Computed values

* film of a-Hf0.9Sr0.1O1.9 on 4H-SiC: r²SCAN with hybrid band edges (remark: a learned potential made the glass) hole barrier 2.16 eV